DFT results

Formula & Case & Method & Quadrupolar coupling constant C$_{Q}$ for nitrogen-14 [MHz] & net unpaired spin inside the atomic Voronoi polyhedron [electrons] \\
\hline
2H-aluminum nitride & osmium incorporated on the aluminum sublattice (Os$_{Al}$), charge -1, spin 1, about C3v symmetry, nucleus: N with 3 Al at 1.82 to 1.85 Å and 1 Os at 2.12 Å, 2.12 Å from the atom with the most spin, mean of 3 alike & r2SCAN on HSE06 geometries & 1.36 & 0.124 \\